C7H5AtO2 (space group P21, No. 4) by HSE06+D3 → mean radius of the first coordination shell around the astatine site 2.203 Å
Mn6NiBi2 (space group P-62m, No. 189) by HSE03 → calculated band gap E_g 0.00 eV